Calculated properties

## BeCd2S2Se (Imm2)
vdW-DF2 results
shear sound speed (polycrystalline): 2.224 km/s
elastic Debye temperature θD: 256.0 K

## monoclinic LiCu₂VSe₂S₂ (P2, monoclinic)
PBEsol results
shear sound speed (polycrystalline): 1.801 km/s
elastic Debye temperature θD: 214.4 K

## tetragonal Zr₈SnGe₃ (I4mm, tetragonal)
PET-OMat-S (machine-learned potential) results
shear sound speed (polycrystalline): 2.369 km/s
elastic Debye temperature θD: 287.1 K

## monoclinic NaLiCdI₄ (P2/m, monoclinic)
PBEsol results
shear sound speed (polycrystalline): 1.371 km/s
elastic Debye temperature θD: 141.6 K

## FeCuZn6 (P4/mmm)
PBEsol results
remark: not the ground state
shear sound speed (polycrystalline): 2.312 km/s
elastic Debye temperature θD: 330.3 K

## PbSi5C6 (Pmm2)
PBEsol results
shear sound speed (polycrystalline): 5.500 km/s
elastic Debye temperature θD: 802.8 K

## monoclinic InGa₃P₂Sb₂ (Pm, monoclinic)
HSE06 results
shear sound speed (polycrystalline): 2.687 km/s
elastic Debye temperature θD: 301.1 K

## monoclinic CdMg₃ZnS₂Te₃ (Cm, monoclinic)
PET-OMAD-S+D3(BJ) (machine-learned potential) results
shear sound speed (polycrystalline): 1.870 km/s
elastic Debye temperature θD: 209.4 K

## tetragonal La₄Y₄Bi₃Sb (I4mm, tetragonal)
PET-MAD-S 1.6 (machine-learned potential) results
shear sound speed (polycrystalline): 1.957 km/s
elastic Debye temperature θD: 204.7 K

## orthorhombic Lu₃C (Immm, orthorhombic)
HISS results
shear sound speed (polycrystalline): 2.218 km/s
elastic Debye temperature θD: 254.9 K

## cubic Mg₄SnGeO₈ (F4̄3m, cubic)
PET-OMAD-S (machine-learned potential) results
shear sound speed (polycrystalline): 4.428 km/s
elastic Debye temperature θD: 664.0 K

## Pb2GeO4 (P1)
rVV10 results
shear sound speed (polycrystalline): 1.665 km/s
elastic Debye temperature θD: 214.0 K

## Ta3NbAs2P2 (Cm)
PET-MAD-S 1.6 (machine-learned potential) results
shear sound speed (polycrystalline): 3.096 km/s
elastic Debye temperature θD: 400.8 K

## MoAs2 (C2/m), started as C2
r2SCAN results
shear sound speed (polycrystalline): 3.446 km/s
elastic Debye temperature θD: 442.6 K

## Sr3CaS2O2 (P4/mmm)
SG4 results
shear sound speed (polycrystalline): 3.369 km/s
elastic Debye temperature θD: 398.1 K

## hexagonal Mo₂Ru₃Ni (P6̄m2, hexagonal)
HSE06 results
shear sound speed (polycrystalline): 3.122 km/s
elastic Debye temperature θD: 433.2 K